the reactant complex of the gas-phase protolysis MoOCl4 + HCOOH → MoO(HCOO)Cl3 + HCl, singlet; r²SCAN-D4//ωB97X-D3(BJ) (remark: not checked against measurements); ΔH_298 with respect to the isolated reactants: -61.6 kJ mol⁻¹